Simulation summary

rev-vdW-DF2 on r2SCAN+rVV10 geometries run on isolated Re atom on substrate-free 1T-TiS2 single layer with a cross-layer S vacancy pair on nearest-neighbour top and bottom sites (remark: the same calculation in r2SCAN+rVV10 missed its lab check; includes a lasting relaxation of the sheet; the empty opening is metastable; a lower state that displaces an atom of the sheet isn't counted) finished: depth of the deepest binding site below the free-atom energy (positive if bound) = 5.69 eV, energy at the most stable site relative to an adatom on the pristine sheet = -0.41 eV
HSE06 run on monoclinic ZrO2 (P21/c), Hf on Zr's site next to interstitial O, charge +1, spin 1/2, about C1 symmetry, nucleus: O with 3 Zr at 2.07 to 2.15 Å and 1 O at 2.23 Å, 2.23 Å from the atom with the most spin (remark: this charge is never the stable one) finished: isotropic ¹⁷O hyperfine constant A_iso = -30.3 MHz, anisotropic part b of the ¹⁷O hyperfine interaction (A∥ = a_iso + 2b) = -30.1 MHz, eQV_zz/h at the ¹⁷O nucleus = -1.90 MHz, nuclear quadrupole coupling asymmetry η = 0.49, site spin magnetisation (Voronoi-cell integration) = 0.177 electrons, s-projected spin magnetization within the atom's PAW sphere = 0.005 electrons